Simulation summary

WCu4Al (Cmmm) was studied in MS2 (remark: doubtful: it includes the strain energy of another functional's geometry), where its ΔE_f equals 0.12 eV per atom. LaHgAsO (P4/nmm) was studied in r2SCAN+rVV10, where its ΔE_f equals -1.86 eV per atom. Mg2SnGeO6 (C2/m) was studied in r2SCAN+D3(BJ), where its ΔE_f equals -2.23 eV per atom. Within LDA, MgHf2Au3 (P4/mmm) (remark: doubtful: it includes the strain energy of another functional's geometry) is found to have a ΔE_f of -0.53 eV per atom. Rb3SeF (Pm-3m) was studied in HSE06, where its ΔE_f equals -1.76 eV per atom. Within PBEsol, AgBSe2 (Cc) is found to have a ΔE_f of 0.00 eV per atom. Within HSE06, Sr3Sc2Cu2O5Te2 (I4/mmm) is found to have a ΔE_f of -2.47 eV per atom. Ti3Zn2Ga (P4/mmm) was studied in LAK, where its ΔE_f equals -0.27 eV per atom. ScAgSSe (R3m) was studied in RPA@r2SCAN, where its ΔE_f equals -1.36 eV per atom. Within HSE06, HfZrCu (I4mm) (remark: doubtful: it includes the strain energy of another functional's geometry) is found to have a ΔE_f of -0.13 eV per atom. lithium zinc arsenide (P6_3/mmc) was studied in PBEsol, where its ΔE_f equals -0.39 eV per atom. Within MACE-MPA-0 (machine-learned potential), TiZr3 (Pm-3m) is found to have a ΔE_f of 0.07 eV per atom. Bi4O4TeSe (Cmmm) was studied in PBEsol, where its ΔE_f equals -1.01 eV per atom. Within rVV10, HfPd2Cu (I4/mmm) is found to have a ΔE_f of -0.62 eV per atom. SrAgGe3 (I4mm) was studied in r²SCAN, where its ΔE_f equals -0.28 eV per atom. ZrMoCN (P-6) was studied in BEEF-vdW, where its ΔE_f equals -0.47 eV per atom.